Calculated properties

Within r2SCAN ΔSCF on r2SCAN+rVV10 geometries, a surface Ta atom (bonded to 4 N, and to Se of the adsorbate; 0.6 Å below the adsorbate-free surface's top heavy atom) beside reacted H2Se (split into HSe (on Ta) and H (on N)) on uncovered, distorted (100) face of TaN in its cubic phase (coverage 0.65 per nm²) (remark: its lab check passed, but had no case like this; the thin slab distorts; the surface is metastable, as it has a lower form; the slab is probably too thin, so it may be 0.4 eV off; its calibration, in a metal, may not carry over; other products may be lower) is found to have a Ta 4f7/2 core-level binding energy (CLBE, Fermi-level reference, aligned to one measured peak) of 23.45 eV.
Within PBEsol ΔSCF on r2SCAN+rVV10 geometries, a surface Ta atom (bonded to H and 10 Ta, and to P of the adsorbate; 0.1 Å above the adsorbate-free surface's top heavy atom; Ta-Ta 2.78 to 3.55 Å, Ta-adsorbate P 2.43 Å; one of 2 alike) beside reacted PH3 (split into P (on Ta) and 3 × H (on Ta)) on adsorbate-free Ta (110) facet (coverage 0.81 per nm²) (remark: its lab check passed, but had no case like this; other products may be lower) is found to have a Ta 4f7/2 core-level binding energy (CLBE, Fermi-level reference, aligned to one measured peak) of 21.90 eV and a Ta 4f7/2 binding energy shift relative to the substrate peak of 0.33 eV.
Within PBEsol ΔSCF on r2SCAN+rVV10 geometries, a Ta atom (bonded to 5 Cl, and to F of the surface) of intact adsorbed TaCl5 on fluorinated (-111) surface of monoclinic HfO2 with 18.3 F atoms per nm² (coverage 0.76 per nm²) (remark: its lab check passed, but had no case like this; the surface is metastable, as it has a lower form; partly dissociated, with a bond stretched by over 18%; its calibration, in a metal, may not carry over; a bond of the surface opens; less sure for a transition metal in a compound) is found to have a Ta 4f7/2 binding energy (referenced to the vacuum level of the adsorbate-free surface, calibrated to one measured line) of 33.64 eV.